cubic ZrOsIrAl (space group F-43m) | RPA@r²SCAN | E_f -0.79 eV per atom
Ca3Cu2O5 (space group Immm) | DFT-HSE06 | E_f -1.98 eV per atom
orthorhombic CaIrRh (space group Imma), using the SrIrRh cell parameters | DFT-PBEsol | DOS near E_F (about ±0.2 eV) 1.046 states/eV per atom | Drude plasma energy ħω_p averaged over directions 3.875 eV | bulk resistivity × MFP, directional mean 12.71 10⁻¹⁶ Ω m²
cubic Mn2CoGe (space group F-43m) | MS-PBEl | calculated bandgap 0.00 eV
tetragonal TiRhCo2 (space group I4/mmm), external pressure of 4.5 GPa | MACE-MPA-0 (machine-learned potential) | average volume per atom 12.4 A^3/atom
cubic ScZrRuPt (space group F-43m), (001) biaxial strain, ε = +2% | MS2 (remark: doubtful) | E(ε) − E(0) 0.320 meV/atom
MgMoSe4 (space group C2/c) | optB88-vdW (remark: doubtful: it includes the strain energy of another functional's geometry) | E_f -0.51 eV per atom
monoclinic PtAu5 (space group C2/m) | DFT-r2SCAN | wavenumber of the lowest-lying optical phonon at the Brillouin zone centre (negative if imaginary) 57.86 cm-1
trigonal Ga2NAs (space group P3m1), (0001) biaxial strain, ε = -1% | DFT-HSE06 | calculated bandgap 0.00 eV
orthorhombic Mg3SrO4 (space group Cmmm) | DFT-PBEsol | average volume per atom 11.3 A^3/atom
TiAgZnIn (space group P4mm) | DFT-r2SCAN | lattice constant a 2.997 Å | cell length c 7.716 Å | density 8.048 g/cm³ | average nearest-neighbor distance ⟨d_NN⟩ 2.797 Å
rhombohedral Be3CdZn3S7 (space group R3m) | r²SCAN+D3(BJ)-ATM | electron effective mass m* 0.39 m0